Simulation summary

Crystal & Case & Functional & Remark & Result \\
\hline
clean NiAl(110) & reaction MoO2Cl2 → MoOCl2* + O* at a full inhibitor layer of aniline (bound by aniline → C6H6N* + ½ H2; 4.3 per nm²), 0.92 nm² periodic slab model & r²SCAN+rVV10 & not checked against measurements; the inhibitors move aside, over an unknown barrier & ΔE$_{r}$ for forming the adsorbed products from the non-interacting reactants -1.61 eV \\
bare TiN(100) & reaction [C4H9S]* + WOCl4 → Cl* + [C4H9S]WOCl3* at a full inhibitor layer of butanethiol (bound by BuSH → C4H9S* + ½ H2; 5.6 per nm²), less one molecule per cell,, 1.78 nm² cell & rev-vdW-DF2//r²SCAN+rVV10 & not checked against measurements; other bonds change too; the reference layer relaxed to a lower form & ΔE$_{r}$ for forming the adsorbed products from the non-interacting reactants -1.18 eV; reaction energy from the separated reactants to the separated products 0.49 eV \\
OH-terminated amorphous HfO$_{2}$ (6.7 OH nm⁻²) & reaction [C4H9S]* + HfCpCl3 → Cl* + [C4H9S]Hf(C5H5)Cl2 (HfCpCl3 = trichloro(cyclopentadienyl)hafnium) at a full inhibitor layer of butanethiol (bound by BuSH + OH* → C4H9S* + H2O; 3.3 per nm²), 1.19 nm² periodic slab model & ωB97M-V//r²SCAN+rVV10 & not checked against measurements; in the adsorbed product the ligand only bridges to the surface; one patch of a glass that a learned potential made & ΔE$_{r}$ for forming the adsorbed products from the non-interacting reactants -0.85 eV \\
Ru(0001) (clean surface) & reaction [C6H5O3P]H* + Ru(EtCp)2 → [C6H5O3P]Ru(EtCp)* + EtCpH (Ru(EtCp)2 = bis(ethylcyclopentadienyl)ruthenium) at a full inhibitor layer of phenylphosphonic acid (bound by PhPO3H2 → PC6H6O3* + ½ H2; 1.9 per nm²), 1.57 nm² periodic slab model & rev-vdW-DF2//r²SCAN+rVV10 & not checked against measurements & ΔE$_{r}$ for forming the adsorbed products from the non-interacting reactants -0.33 eV; reaction energy from the separated reactants to the separated products 1.44 eV \\
NH$_{2}$/H-terminated Si(100)-(2×1) (one of each per dimer, all NH$_{2}$ on the same side of the dimer row) & reaction Si-H* + MoOCl4 → Si-(MoOCl4·H)*, 1.18 nm² periodic slab model & HSE06-D3(BJ)//r²SCAN+rVV10 & not checked against measurements & ΔE$_{r}$ for forming the adsorbed products from the non-interacting reactants -0.95 eV \\
uncovered cubic TaN(100) in a distorted form & reaction aniline → NHPh* + H* (by N-H scission, with the H going to the surface's N), 1.54 nm² periodic slab model & r²SCAN+rVV10 & not checked against measurements; a structure isn't fully relaxed; the ideal slab's distortion is peculiar to this cell & reaction energy to the adsorbed products relative to the separated reactants (annealed surface) -1.90 eV \\
Ge(100)-(2×1):H with one H per dimer atom & reaction MoO2Cl2 → MoO2Cl* + Cl*, 1.28 nm² periodic slab model & r²SCAN+rVV10 & not checked against measurements & reaction energy to the adsorbed products relative to the separated reactants (annealed surface) 0.06 eV \\
amorphous SiO2 with 4.1 OH per nm² & reaction O-[C3H9Si]* + Co(iPr-amd)2 → O-Co(iPr-amd)* + [C3H9Si]iPr-amd (Co(iPr-amd)2 = bis(N,N'-diisopropylacetamidinato)cobalt) at a full inhibitor layer of (dimethylamino)trimethylsilane (bound by SiMe3(NMe2) + H* → SiC3H9* + C2H7N; 2.8 per nm²), 1.45 nm² cell & ωB97M-V//r²SCAN+rVV10 & not checked against measurements; its electronic state is in doubt; one patch of a glass that a learned potential made; the slab has a lower form & reaction energy from the separated reactants to the separated products 1.61 eV \\